DFT results

Calculations on a W-for-Se substitution (WSe) in cubic Rb2SeCl6 [Fm-3m] (1-in-4 replacement) with r2SCAN+D3(BJ) (remark: doubtful: it includes the strain energy of another functional's geometry) yield a substitution energy of -2.7 eV. With PBEsol, we obtain for the (010) anticotunnite dimagnesium silicide surface (t_film = 4.2 Å) a density of states within about 0.2 eV of the Fermi level of 0.101 states/eV per atom. With r2SCAN+rVV10, we obtain for FeSnPb2O6 [R3] (remark: doubtful: the cell and its end members may not have kept one structure) an energy of mixing from FePbO3 and SnPbO3 in the R-3 structure of 29.51 meV/atom. With PBEsol, we obtain for the (110) surface of La4AgAl [P4/mmm] (8.2 Å film) a work function of 3.2 eV. With PBEsol, we obtain for the (10-10) hexagonal YAgAl surface [P-62m] (t_film = 18.6 Å) a work function of 3.3 eV. Calculations on a N-for-Te substitution (NTe) (next to 3 Sb) in trigonal BiSb2Te3 [P-3m1] (1-in-18 replacement) with PET-OMAD-S+D3(BJ) (machine-learned potential) yield a substitution energy of 2.1 eV. With MACE-MPA-0+D3(BJ) (machine-learned potential), we obtain for chalcopyrite BeSiP2 a shear modulus (Hill average) of 58.22 GPa, a Young's modulus (Hill average) of 148.1 GPa, an elastic constant C11 of 156.0 GPa, an elastic constant C12 of 83.37 GPa, an elastic constant C13 of 84.87 GPa and an elastic constant C33 of 154.9 GPa. With r2SCAN, we obtain for a neutral Mg-on-Sn antisite defect (MgSn) in tetragonal Mg7InSn2 [I4/mmm] (30-atom simulation cell, with respect to the elemental phases) a defect formation energy of 1.7 eV. Calculations on the neutral Mo self-interstitial (Mo_{i}) in orthorhombic MoPO4 [Cmcm] (48-atom simulation cell, with respect to the elemental phases) with HSE06 (remark: not the ground state; doubtful: it includes the strain energy of another functional's geometry) yield a defect formation energy of 5.5 eV. Calculations on monoclinic ordered Ba0.5Ca0.5N2 [C2] with OFR2 yield a density of states within about 0.4 eV of the Fermi level of 0.483 states/eV per atom. Calculations on a Ga-for-Au substitution (GaAu) (site 2 of 3) in orthorhombic Sr2Au4InSn3 [C222] (1-in-12 replacement) with HSE06 yield a density of states within about 0.4 eV of the Fermi level of 0.319 states/eV per atom. With PBEsol, we obtain for a Pb-for-vanadium substitution (Pb_{V}) in scheelite-type scandium orthovanadate [I41/a] (25% Pb-doped) a net spin moment of the cell of 0.993 μB and a largest spin moment on one atom of 0.102 μB. With r2SCAN, we obtain for a Pt-for-Rh substitution (PtRh) in cubic MgTiIrRh [F-43m] (1-in-8 replacement) a density of states within about 0.4 eV of the Fermi level of 0.379 states/eV per atom. With HSE06, we obtain for Sb substituting for Si (site 5 of 5) in Nb3Si5C8 [P3m1] (6.67% Sb) a density of states within about 0.4 eV of the Fermi level of 0.263 states/eV per atom. Calculations on a neutral Ge vacancy in SrGeF6 [R-3] (32-atom cell, from the pure elements) with HSE06 (remark: doubtful: it includes the strain energy of another functional's geometry) yield a defect formation energy of 15.8 eV. With r2SCAN+rVV10, we obtain for a 2D sheet of rhombohedral YI3 (yttrium(III) iodide) [R-3] (1L) (remark: doubtful: it includes the strain energy of another functional's geometry) an energy of formation of -1.9 eV/atom.